* Bi₂Te₃ (R-3m, No. 166): r²SCAN ΔH_f 0.04 eV/atom; vs experiment: formation enthalpy -77.4 kJ/mol (298 K)
* Cs₄CdZnPb₂ (C2/m, No. 12): PBEsol+D3(BJ) (remark: doubtful: it includes the strain energy of another functional's geometry) ΔH_f -0.09 eV/atom
* Al₄Te₃O₃ (Cm, No. 8): HSE06 ΔH_f -1.61 eV/atom
* Hf2TaV3C4 (P-3m1): MACE-MPA-0 (machine-learned potential) ΔH_f -0.44 eV/atom
* Hf₅W₄ (I4/mmm, No. 139): BEEF-vdW (remark: doubtful: it includes the strain energy of another functional's geometry) ΔH_f 0.09 eV/atom
* Cs₃RhClF₅ (Cm, No. 8): GGA-PBEsol ΔH_f -2.21 eV/atom
* HgZnSeTe (Cc, No. 9): PET-OMAD-S (machine-learned potential) ΔH_f -0.34 eV/atom
* GdHgGa (P6₃/mmc, No. 194): GGA-PBEsol ΔH_f -0.60 eV/atom
* Co₃Ag₇ (C2/m, No. 12): GGA-PBEsol ΔH_f 0.36 eV/atom
* Ti2SSe3 (P-1): r2SCAN+D3(BJ) ΔH_f -1.36 eV/atom
* W2NiPt (Pmmm): r²SCAN ΔH_f -0.03 eV/atom
* Tl₂Ga₂S₃Te (Pm, No. 6): PET-OMat-S (machine-learned potential) (remark: doubtful: it relaxed to a cell whose proportions differ from the given one's by over 8%) ΔH_f -0.27 eV/atom
* Ge₂Se₅ (C2/m, No. 12): GGA-PBEsol ΔH_f -0.09 eV/atom
* CaCu₄P₂ (Cmmm, No. 65): MS-PBEl (remark: doubtful: it includes the strain energy of another functional's geometry) ΔH_f -0.37 eV/atom
* chalcopyrite AgAlS₂: HSE06 ΔH_f -0.89 eV/atom
* Li₂MgSiS₄ (I-4, No. 82): mBEEF (remark: doubtful: it includes the strain energy of another functional's geometry) ΔH_f -1.36 eV/atom
* Zr2HgAl (Cmmm): BEEF-vdW ΔH_f -0.21 eV/atom
* SnPb4S5 (R-3m): MACE-MPA-0 (machine-learned potential) ΔH_f -0.51 eV/atom
* CaAg₄P₂ (R-3m, No. 166): PBEsol+D3(BJ) (remark: doubtful: it includes the strain energy of another functional's geometry) ΔH_f -0.25 eV/atom
* V₆RuPd (Pm-3, No. 200): MACE-MPA-0 (machine-learned potential) ΔH_f -0.22 eV/atom
* Rh₅GaP (P4/mmm, No. 123): r2SCAN+rVV10 ΔH_f -0.46 eV/atom
* full-Heusler ZrCo2Ga (Fm-3m): OFR2 ΔH_f -0.47 eV/atom
* Co₂Pt₅Ge₃Si₅ (R3m, No. 160): GGA-PBEsol ΔH_f -0.16 eV/atom
* Hf₄N (Cmce, No. 64): r²SCAN ΔH_f -0.88 eV/atom